{"compound": "gaseous GeH2(OH)", "system": "name: dihydrido(hydroxo)germanium", "method": "binary-encounter-Bethe (BEB) theory on G0W0 levels//ωB97X-D3(BJ)", "remark": "not checked against measurements", "electron-impact TICS at 70 eV [Å²]": 6.36, "electron-impact TICS at 100 eV [Å²]": 6.13, "electron-impact TICS at 200 eV [Å²]": 4.81, "electron-impact TICS at 500 eV [Å²]": 2.80, "electron-impact TICS at 1000 eV [Å²]": 1.69}
{"compound": "gaseous Pt(PF3)2", "system": "name: bis(trifluorophosphine)platinum", "method": "binary-encounter-Bethe (BEB) theory on G0W0 levels//ωB97X-D3(BJ)", "remark": "not checked against measurements", "electron-impact TICS at 70 eV [Å²]": 18.4, "electron-impact TICS at 100 eV [Å²]": 18.9, "electron-impact TICS at 200 eV [Å²]": 16.5, "electron-impact TICS at 500 eV [Å²]": 10.5, "electron-impact TICS at 1000 eV [Å²]": 6.58}
{"compound": "gaseous Ru(allyl)(CO)2", "system": "name: (allyl)dicarbonylruthenium", "method": "binary-encounter-Bethe (BEB) theory on G0W0 levels//ωB97X-D3(BJ)", "remark": "not checked against measurements", "electron-impact TICS at 70 eV [Å²]": 20.6, "electron-impact TICS at 100 eV [Å²]": 20.3, "electron-impact TICS at 200 eV [Å²]": 16.6, "electron-impact TICS at 500 eV [Å²]": 9.95, "electron-impact TICS at 1000 eV [Å²]": 6.09}
{"compound": "gaseous IrCl(CO)2", "system": "name: dicarbonylchloroiridium", "method": "binary-encounter-Bethe (BEB) theory on G0W0 levels//ωB97X-D3(BJ)", "remark": "not checked against measurements", "electron-impact TICS at 70 eV [Å²]": 15.1, "electron-impact TICS at 100 eV [Å²]": 15.0, "electron-impact TICS at 200 eV [Å²]": 12.3, "electron-impact TICS at 500 eV [Å²]": 7.41, "electron-impact TICS at 1000 eV [Å²]": 4.55}
{"compound": "gaseous ReO2(NMe2)", "system": "name: (dimethylamido)dioxorhenium", "method": "binary-encounter-Bethe (BEB) theory on G0W0 levels//ωB97X-D3(BJ)", "remark": "not checked against measurements", "electron-impact TICS at 70 eV [Å²]": 16.1, "electron-impact TICS at 100 eV [Å²]": 16.0, "electron-impact TICS at 200 eV [Å²]": 13.1, "electron-impact TICS at 500 eV [Å²]": 7.94, "electron-impact TICS at 1000 eV [Å²]": 4.87}
{"compound": "gaseous GaMe2(Me-amd)", "system": "name: (N,N'-dimethylacetamidinato)dimethylgallium", "method": "binary-encounter-Bethe (BEB) theory on G0W0 levels//ωB97X-D3(BJ)", "remark": "not checked against measurements", "electron-impact TICS at 70 eV [Å²]": 25.5, "electron-impact TICS at 100 eV [Å²]": 24.9, "electron-impact TICS at 200 eV [Å²]": 20.0, "electron-impact TICS at 500 eV [Å²]": 12.0, "electron-impact TICS at 1000 eV [Å²]": 7.37}
{"compound": "gaseous VBr3", "system": "name: vanadium tribromide", "method": "binary-encounter-Bethe (BEB) theory on G0W0 levels//ωB97X-D3(BJ)", "remark": "not checked against measurements", "electron-impact TICS at 70 eV [Å²]": 15.9, "electron-impact TICS at 100 eV [Å²]": 15.1, "electron-impact TICS at 200 eV [Å²]": 11.6, "electron-impact TICS at 500 eV [Å²]": 6.67, "electron-impact TICS at 1000 eV [Å²]": 4.01}
{"compound": "gaseous MoO2(OMe)", "system": "name: methoxodioxomolybdenum", "method": "binary-encounter-Bethe (BEB) theory on G0W0 levels//ωB97X-D3(BJ)", "remark": "not checked against measurements", "electron-impact TICS at 70 eV [Å²]": 12.2, "electron-impact TICS at 100 eV [Å²]": 12.4, "electron-impact TICS at 200 eV [Å²]": 10.4, "electron-impact TICS at 500 eV [Å²]": 6.42, "electron-impact TICS at 1000 eV [Å²]": 3.97}
{"compound": "gaseous W(CO)5", "system": "name: pentacarbonyltungsten", "method": "binary-encounter-Bethe (BEB) theory on G0W0 levels//ωB97X-D3(BJ)", "remark": "not checked against measurements", "electron-impact TICS at 70 eV [Å²]": 21.0, "electron-impact TICS at 100 eV [Å²]": 21.1, "electron-impact TICS at 200 eV [Å²]": 17.6, "electron-impact TICS at 500 eV [Å²]": 10.8, "electron-impact TICS at 1000 eV [Å²]": 6.65}
{"compound": "gaseous RuCl3(OH)", "system": "name: trichloro(hydroxo)ruthenium", "method": "binary-encounter-Bethe (BEB) theory on G0W0 levels//ωB97X-D3(BJ)", "remark": "not checked against measurements", "electron-impact TICS at 70 eV [Å²]": 17.4, "electron-impact TICS at 100 eV [Å²]": 17.0, "electron-impact TICS at 200 eV [Å²]": 13.6, "electron-impact TICS at 500 eV [Å²]": 8.03, "electron-impact TICS at 1000 eV [Å²]": 4.87}
{"compound": "gaseous Al(OiPr)2", "system": "name: diisopropoxoaluminium", "method": "binary-encounter-Bethe (BEB) theory on G0W0 levels//ωB97X-D3(BJ)", "remark": "not checked against measurements", "electron-impact TICS at 70 eV [Å²]": 24.1, "electron-impact TICS at 100 eV [Å²]": 23.5, "electron-impact TICS at 200 eV [Å²]": 18.7, "electron-impact TICS at 500 eV [Å²]": 11.0, "electron-impact TICS at 1000 eV [Å²]": 6.66}
{"compound": "gaseous Co(OAc)3", "system": "name: tris(acetato)cobalt", "method": "binary-encounter-Bethe (BEB) theory on Hartree-Fock orbitals with an ωB97M-V threshold", "remark": "not checked against measurements; its ionization threshold is unsure", "electron-impact TICS at 70 eV [Å²]": 21.4, "electron-impact TICS at 100 eV [Å²]": 22.2, "electron-impact TICS at 200 eV [Å²]": 19.4, "electron-impact TICS at 500 eV [Å²]": 12.4, "electron-impact TICS at 1000 eV [Å²]": 7.77}
{"compound": "gaseous Pd(OH)(dmap)", "system": "name: (1-dimethylamino-2-propoxo)(hydroxo)palladium", "method": "binary-encounter-Bethe (BEB) theory on G0W0 levels//ωB97X-D3(BJ)", "remark": "not checked against measurements", "electron-impact TICS at 70 eV [Å²]": 27.5, "electron-impact TICS at 100 eV [Å²]": 27.2, "electron-impact TICS at 200 eV [Å²]": 22.3, "electron-impact TICS at 500 eV [Å²]": 13.4, "electron-impact TICS at 1000 eV [Å²]": 8.21}
{"compound": "gaseous ScH", "system": "name: scandium monohydride", "method": "binary-encounter-Bethe (BEB) theory on Hartree-Fock orbitals with an ωB97M-V threshold", "remark": "not checked against measurements; its ionization threshold is unsure; a ground state's spin is unsure; spin-contaminated", "electron-impact TICS at 70 eV [Å²]": 6.03}
{"compound": "gaseous InH2(NHMe)", "system": "name: dihydrido(methylamido)indium", "method": "binary-encounter-Bethe (BEB) theory on G0W0 levels//ωB97X-D3(BJ)", "remark": "not checked against measurements", "electron-impact TICS at 70 eV [Å²]": 11.2, "electron-impact TICS at 100 eV [Å²]": 10.9, "electron-impact TICS at 200 eV [Å²]": 8.81, "electron-impact TICS at 500 eV [Å²]": 5.32, "electron-impact TICS at 1000 eV [Å²]": 3.28}
{"compound": "gaseous HfH(NMe2)3", "system": "name: tris(dimethylamido)hydridohafnium", "method": "binary-encounter-Bethe (BEB) theory on G0W0 levels//ωB97X-D3(BJ)", "remark": "not checked against measurements", "electron-impact TICS at 70 eV [Å²]": 31.6, "electron-impact TICS at 100 eV [Å²]": 30.6, "electron-impact TICS at 200 eV [Å²]": 24.1, "electron-impact TICS at 500 eV [Å²]": 14.0, "electron-impact TICS at 1000 eV [Å²]": 8.49}
{"compound": "gaseous InMeI2", "system": "name: diiodo(methyl)indium", "method": "binary-encounter-Bethe (BEB) theory on G0W0 levels//ωB97X-D3(BJ)", "remark": "not checked against measurements", "electron-impact TICS at 70 eV [Å²]": 18.3, "electron-impact TICS at 100 eV [Å²]": 17.0, "electron-impact TICS at 200 eV [Å²]": 12.9, "electron-impact TICS at 500 eV [Å²]": 7.38, "electron-impact TICS at 1000 eV [Å²]": 4.44}
{"compound": "gaseous Se(OH)2", "system": "name: dihydroxoselenium", "method": "binary-encounter-Bethe (BEB) theory on G0W0 levels//ωB97X-D3(BJ)", "remark": "not checked against measurements", "electron-impact TICS at 70 eV [Å²]": 8.04, "electron-impact TICS at 100 eV [Å²]": 7.93, "electron-impact TICS at 200 eV [Å²]": 6.45, "electron-impact TICS at 500 eV [Å²]": 3.87, "electron-impact TICS at 1000 eV [Å²]": 2.36}
{"compound": "gaseous CrO(OH)", "system": "name: hydroxooxochromium", "method": "binary-encounter-Bethe (BEB) theory on G0W0 levels//ωB97X-D3(BJ)", "remark": "not checked against measurements", "electron-impact TICS at 70 eV [Å²]": 7.29, "electron-impact TICS at 100 eV [Å²]": 7.50, "electron-impact TICS at 200 eV [Å²]": 6.58, "electron-impact TICS at 500 eV [Å²]": 4.22, "electron-impact TICS at 1000 eV [Å²]": 2.66}
{"compound": "gaseous Bi(SiH3)", "system": "name: (silyl)bismuth", "method": "binary-encounter-Bethe (BEB) theory on G0W0 levels//ωB97X-D3(BJ)", "remark": "not checked against measurements", "electron-impact TICS at 70 eV [Å²]": 10.1, "electron-impact TICS at 100 eV [Å²]": 9.08, "electron-impact TICS at 200 eV [Å²]": 6.41, "electron-impact TICS at 500 eV [Å²]": 3.44, "electron-impact TICS at 1000 eV [Å²]": 2.01}
{"compound": "gaseous AsCl2(SMe)", "system": "name: dichloro(methanethiolato)arsine", "method": "binary-encounter-Bethe (BEB) theory on G0W0 levels//ωB97X-D3(BJ)", "remark": "not checked against measurements", "electron-impact TICS at 70 eV [Å²]": 17.7, "electron-impact TICS at 100 eV [Å²]": 16.7, "electron-impact TICS at 200 eV [Å²]": 12.7, "electron-impact TICS at 500 eV [Å²]": 7.14, "electron-impact TICS at 1000 eV [Å²]": 4.25}
{"compound": "gaseous Ga(CF3)2", "system": "name: bis(trifluoromethyl)gallium", "method": "binary-encounter-Bethe (BEB) theory on G0W0 levels//ωB97X-D3(BJ)", "remark": "not checked against measurements", "electron-impact TICS at 70 eV [Å²]": 12.2, "electron-impact TICS at 100 eV [Å²]": 13.0, "electron-impact TICS at 200 eV [Å²]": 12.1, "electron-impact TICS at 500 eV [Å²]": 8.14, "electron-impact TICS at 1000 eV [Å²]": 5.27}
{"compound": "gaseous ScH(NHMe)2", "system": "name: hydridobis(methylamido)scandium", "method": "binary-encounter-Bethe (BEB) theory on G0W0 levels//ωB97X-D3(BJ)", "remark": "not checked against measurements", "electron-impact TICS at 70 eV [Å²]": 16.4, "electron-impact TICS at 100 eV [Å²]": 15.9, "electron-impact TICS at 200 eV [Å²]": 12.5, "electron-impact TICS at 500 eV [Å²]": 7.33, "electron-impact TICS at 1000 eV [Å²]": 4.44}
{"compound": "gaseous Sn(vinyl)2", "system": "name: divinyltin", "method": "binary-encounter-Bethe (BEB) theory on G0W0 levels//ωB97X-D3(BJ)", "remark": "not checked against measurements", "electron-impact TICS at 70 eV [Å²]": 15.4, "electron-impact TICS at 100 eV [Å²]": 14.5, "electron-impact TICS at 200 eV [Å²]": 10.9, "electron-impact TICS at 500 eV [Å²]": 6.20, "electron-impact TICS at 1000 eV [Å²]": 3.70}
{"compound": "gaseous FeCpCl", "system": "name: chloro(cyclopentadienyl)iron", "method": "binary-encounter-Bethe (BEB) theory on G0W0 levels//ωB97X-D3(BJ)", "remark": "not checked against measurements", "electron-impact TICS at 70 eV [Å²]": 18.2, "electron-impact TICS at 100 eV [Å²]": 17.9, "electron-impact TICS at 200 eV [Å²]": 14.7, "electron-impact TICS at 500 eV [Å²]": 8.89, "electron-impact TICS at 1000 eV [Å²]": 5.48}
{"compound": "gaseous SiEtCl", "system": "name: chloro(ethyl)silicon", "method": "binary-encounter-Bethe (BEB) theory on G0W0 levels//ωB97X-D3(BJ)", "remark": "not checked against measurements", "electron-impact TICS at 70 eV [Å²]": 13.2, "electron-impact TICS at 100 eV [Å²]": 12.5, "electron-impact TICS at 200 eV [Å²]": 9.47, "electron-impact TICS at 500 eV [Å²]": 5.37, "electron-impact TICS at 1000 eV [Å²]": 3.20}
{"compound": "gaseous SiH2(SMe)", "system": "name: dihydrido(methanethiolato)silicon", "method": "binary-encounter-Bethe (BEB) theory on G0W0 levels//ωB97X-D3(BJ)", "remark": "not checked against measurements", "electron-impact TICS at 70 eV [Å²]": 11.6, "electron-impact TICS at 100 eV [Å²]": 10.8, "electron-impact TICS at 200 eV [Å²]": 8.06, "electron-impact TICS at 500 eV [Å²]": 4.49, "electron-impact TICS at 1000 eV [Å²]": 2.66}
{"compound": "gaseous Zr(OMe)4(NHMe2)", "system": "name: (dimethylamine)tetramethoxozirconium", "method": "binary-encounter-Bethe (BEB) theory on G0W0 levels//ωB97X-D3(BJ)", "remark": "not checked against measurements", "electron-impact TICS at 70 eV [Å²]": 34.0, "electron-impact TICS at 100 eV [Å²]": 33.6, "electron-impact TICS at 200 eV [Å²]": 27.3, "electron-impact TICS at 500 eV [Å²]": 16.3, "electron-impact TICS at 1000 eV [Å²]": 9.94}
{"compound": "gaseous Zr(SiH3)Cl3", "system": "name: trichloro(silyl)zirconium", "method": "binary-encounter-Bethe (BEB) theory on G0W0 levels//ωB97X-D3(BJ)", "remark": "not checked against measurements", "electron-impact TICS at 70 eV [Å²]": 19.1, "electron-impact TICS at 100 eV [Å²]": 18.1, "electron-impact TICS at 200 eV [Å²]": 13.8, "electron-impact TICS at 500 eV [Å²]": 7.83, "electron-impact TICS at 1000 eV [Å²]": 4.68}
{"compound": "gaseous PH(OH)", "system": "name: hydrido(hydroxo)phosphorus", "method": "binary-encounter-Bethe (BEB) theory on G0W0 levels//ωB97X-D3(BJ)", "remark": "not checked against measurements", "electron-impact TICS at 70 eV [Å²]": 6.01, "electron-impact TICS at 100 eV [Å²]": 5.81, "electron-impact TICS at 200 eV [Å²]": 4.58, "electron-impact TICS at 500 eV [Å²]": 2.68, "electron-impact TICS at 1000 eV [Å²]": 1.62}
{"compound": "gaseous isoprene", "system": "name: 2-methyl-1,3-butadiene", "method": "binary-encounter-Bethe (BEB) theory on G0W0 levels//ωB97X-D3(BJ)", "remark": "not checked against measurements", "electron-impact TICS at 70 eV [Å²]": 13.3, "electron-impact TICS at 100 eV [Å²]": 12.8, "electron-impact TICS at 200 eV [Å²]": 10.0, "electron-impact TICS at 500 eV [Å²]": 5.83, "electron-impact TICS at 1000 eV [Å²]": 3.52}
{"compound": "gaseous GaMe3(OMe2)", "system": "name: (dimethyl ether)trimethylgallium", "method": "binary-encounter-Bethe (BEB) theory on G0W0 levels//ωB97X-D3(BJ)", "remark": "not checked against measurements", "electron-impact TICS at 70 eV [Å²]": 21.2, "electron-impact TICS at 100 eV [Å²]": 20.7, "electron-impact TICS at 200 eV [Å²]": 16.7, "electron-impact TICS at 500 eV [Å²]": 10.1, "electron-impact TICS at 1000 eV [Å²]": 6.21}